Computed values

[r²SCAN] trigonal Pt2ZnPb2 (P-3m1): formation enthalpy = -0.29 eV per atom
[HSE06] monoclinic FeMoSe4 (P2/c): volume per atom = 17.8 Å³/atom
[mTASK] monoclinic Rb2PbBr4 (C2/m), on the lattice of Rb2PbI4: calculated bandgap = 4.43 eV
[SevenNet-l3i5 (machine-learned potential)] cubic AuAsF6 (Fm-3m): formation enthalpy = -1.67 eV per atom